First-principles data

When a Hf-for-Zn substitution in ZnTe is calculated with DD-RSH-CAM, the shortest Hf–Te separation, defect charge +2 is 2.71 Å, the off-center displacement of Hf (charge state +2) is 0.10 Å, the shortest Hf–Te separation, defect charge +1 is 2.76 Å, the off-center displacement of Hf (charge state +1) is 0.06 Å, the shortest Hf–Te separation, defect charge 0 is 2.76 Å and the off-center displacement of Hf (charge state 0) is 0.00 Å.

We ran DFT-HSE06 on a Hf-for-Sb substitution in rhombohedral Sb2Te3 in #166 and found that its shortest Hf–Te separation, defect charge +1 is 2.89 Å and its off-center displacement of Hf (charge state +1) is 0.21 Å.

When a Hf-for-Bi substitution in BiSbTe3 in #10 (an ordered alloy) is calculated with DFT-HSE06, the shortest Hf–Te separation, defect charge +1 is 2.90 Å and the off-center displacement of Hf (charge state +1) is 0.24 Å.

We ran r2SCAN+rVV10 on Hf on Mo's site in 2H-MoTe2 in P63/mmc and found that its shortest Hf–Te separation, defect charge -1 is 2.81 Å and its off-center displacement of Hf (charge state -1) is 0.02 Å.